Computed values

a Ga vacancy near the interface of Al2O3 on As-terminated In0.5Ga0.5As(001), 5.4 Å into the In0.5Ga0.5As from interface 2, the lower As-terminated (001) face of In0.5Ga0.5As against Al2O3, at a site bonded to 4 As by TASK (remark: one site in one model; a metastable level in HSE06; the defect moves or rebonds away from this site; includes a wider rearrangement of the stack; the same calculation in HSE06 missed its lab check) → (0/-1) charge transition level above the VBM of In0.5Ga0.5As 0.11 eV